First-principles data

Compound, Space group, Case, Theory, Remark, Result
monoclinic Mo4S3Se4Te, "Cm, no. 8", "Br dopant on a Se site (BrSe) (site 1 of 4), sublattice concentration 1/8", r²SCAN+rVV10, doubtful: it includes the strain energy of another functional's geometry, substitution energy 1.06 eV
monoclinic GeP2Si, "Cm, no. 8", "freestanding sheet, number of layers: 2", PBE+D3, doubtful, ionization energy 4.76 eV
cubic GdPt3, "Pm-3m, no. 221", "(111) surface plane, thickness t = 11.8 Å", PBE, doubtful: it includes the strain energy of another functional's geometry, surface energy 1.41 J/m2
1T-SSeSn, -, "freestanding sheet, number of layers: 4", PBE+D3(BJ), -, cleavage energy 0.37 J/m2